compound, symmetry, method, formation energy [eV per atom]
Cu2ZrTe2Se, C2/m, r2SCAN meta-GGA, -0.70
monoclinic CoCu7Sr4Ba4O24, Cm, r2SCAN meta-GGA, -1.54
hexagonal SnAlHf4N2, P-6m2, r2SCAN meta-GGA, -1.13
monoclinic P4N4F8, P2_1/c, r2SCAN+rVV10, -1.96
Y3FeAl3Sn2, P-62m, r2SCAN meta-GGA, -0.58
C13H16ClN3O2S, P-1, r2SCAN+rVV10, -0.21
tetragonal Mo5V4Zr, P4/mmm, r2SCAN meta-GGA, -0.05
tetragonal ZnMgBaSi2, I-4m2, r2SCAN meta-GGA, -0.37
trigonal potassium hexafluororhodate(IV) (K2RhF6), P-3m1, r2SCAN meta-GGA, -2.46
tetragonal Pb2KCs2Cl7, I4/mmm, r2SCAN+rVV10, -1.84
orthorhombic AlZnCsF6, Imma, r2SCAN meta-GGA, -3.34
tetragonal ZnNb2Ta, P4/mmm, r2SCAN meta-GGA, -0.04